DFT results

According to DFT-r2SCAN, AuBiAs (P213) has a shear modulus μ of 24 GPa and a Young's modulus of 66 GPa.

At the DFT-r2SCAN level, Ga2TiO5 (Pnnm) shows a formation energy per atom of -2.46 eV per atom.

According to r2SCAN+rVV10, Ca11Cu4In9 (Cmmm) has a density ρ of 4.77 g cm⁻³, a ΔE vs. competing phases of 40 meV per atom, a crystal binding energy relative to isolated atoms of 3.13 eV per atom and a DOS(EF) of 0.43 per eV per atom.

According to DD-RSH-CAM with spin-orbit coupling, BaCdO2 (Pnma) has a calculated energy by which the lowest direct gap exceeds the band gap with the DD-RSH-CAM functional of 0.12 eV.

According to DFT (LDA), CsCl-type ZrZn has a net spin moment of 0.00 μB per atom.

According to DFT-r2SCAN, a (10-14)-oriented Au8Zn2Sb surface (R-3c) has a surface energy γ of 0.65 J m-2.

According to DFT-r2SCAN, a (11-2)-oriented Dy2PdGe surface (P21/m) has a surface energy γ of 1.09 J m-2.

According to DFT-r2SCAN, Sr3Co2O4Cl2 (I4/mmm) has a calculated smallest direct band-gap energy Eg,dir of 0.85 eV.

According to DFT-r2SCAN, Sc3S4 (I4/mmm) has a formation energy per atom of -2.17 eV per atom.

At the DFT-r2SCAN level, Cs6InAs3 (P21/m) shows a minimum site-exchange energy of two unlike atoms of 1.68 eV.

At the r2SCANh level, the neutral V_Te defect in YInTe2 (R-3m) (Te-rich growth conditions) shows an E_f of 3.83 eV.

At the DFT-r2SCAN level, Li5GeAs3 (C2/m) (non-spin-polarized) shows a density ρ of 3.34 g cm⁻³ and a crystal binding energy relative to isolated atoms of 2.92 eV per atom. In the lab, Li5GeAs3 (Fm-3m) shows a density of 3.27 g/cm³ (x-ray density).

According to the study of a defect in HSE06 (with r2SCAN+rVV10's lattice and size correction), the Ni_i defect in InSiAs (Imm2) has a donor level below the CBM (HSE06) of 0.96 eV and a HSE06 depth of the defect's deepest level from the nearer band edge of 0.21 eV.

At the DFT-r2SCAN level, a (100)-oriented Co5O8 surface (F-43m) shows a surface energy γ of 0.93 J m-2.

According to DFT-r2SCAN, Cs8Mg3Hg(SeO4)8·24H2O (P-1) has a formation energy per atom of -1.23 eV per atom.

At the r2SCAN+rVV10 level, ZrS3 (P21/m) shows a density ρ of 3.72 g cm⁻³, a ΔE vs. competing phases of -92 meV per atom and a crystal binding energy relative to isolated atoms of 5.24 eV per atom. As measured, ZrS3 (P21/m) has a density of 3.82 g/cm³.

At the DFT-r2SCAN level, Mn3Co (Cmcm) shows a formation energy per atom of -0.11 eV per atom.

According to r2SCAN+rVV10, CuCd2InSe4 (I-42m) has a degree of elongation of the equilibrium particle shape of 1.07, a flatness of the Wulff construction of 1, a surface area fraction of the dominant form on the equilibrium crystal shape of 51 %, an average surface energy γ_avg of the Wulff particle of 0.52 J m-2, a formation energy of a 5 nm nanoparticle of -0.513 eV per atom and an equilibrium morphology sphericity of 0.93.

At the r2SCAN+rVV10 level, a (01-12)-oriented Sc2(CN2)3 surface (R-3c) shows a surface energy γ of 0.66 J m-2.

According to DFT-HSE06, BaAg2GeS4 (I-42m) has a calculated smallest direct band-gap energy Eg,dir of 2.23 eV, a calculated band gap in the presence of spin-orbit coupling of 1.70 eV, a density ρ of 4.81 g cm⁻³ and a ΔE vs. competing phases of -44 meV per atom. Experiment gives it a band gap of 2.12 eV (tetragonal) and a density of 4.93 g/cm³ (tetragonal, calculated from X-ray cell).

According to DFT-r2SCAN, fluorite-type PtAl2 has a calculated E_gap of 0.00 eV. In the lab, it shows a band gap of 0 eV (a metal, no gap).

At the DFT-r2SCAN level, a (041)-oriented Pd5Zn2As surface (Pbam) shows a surface energy γ of 1.23 J m-2.

At the DFT-r2SCAN level, the (10-12) surface of IrB3 (P63/mmc) shows a surface energy γ of 1.79 J m-2.

According to DFT-r2SCAN, a (120)-oriented HfNb4Sb4 surface (I4/m) has an E_vac − EF of 4.67 eV.

According to DFT-r2SCAN, Lu3Co2Al3 (Cmcm) has a net spin moment of 0.00 μB per atom.

According to r2SCAN+rVV10, a (101)-oriented Ag2HgGeSeS3 surface (P1) has a surface energy γ of 0.40 J m-2.

At the DFT-r2SCAN level, the Al_i defect in BaMg6Ge2 (P4/mmm) shows an insertion voltage V_ins (one Al atom added) of -0.67 V, a ΔV on adding one Al atom of 28.1 Å³ and a net cell magnetic moment change ΔM for one added Al atom of 0.00 μB.

At the DFT-r2SCAN level, NiCu15 (P-6m2) shows a formation energy per atom of 0.02 eV per atom.

At the DFT-HSE06 level, Li2SrSiO4 (P3121) shows an atomic volume of 11.3 Å^3/atom.

According to RPBE, a (001)-oriented Th5PSe4 surface (I4/mmm) has a ΔE_ads of undissociated N2 at the RPBE level of -0.42 eV.

According to r2SCANh, Mg7Hg8NiO16 (C2/m) has a calculated E_gap of 2.51 eV.

According to GW (G₀W₀@r2SCAN), Ba2Ti3Ta4O18 (P21/c) has a calculated E_gap of 4.94 eV.